Calculations on BeCsAs in P-6m2 with HSE06 (remark: doubtful: it includes the strain energy of another functional's geometry) yield an E − E(C2/m) of 110.5 meV per atom.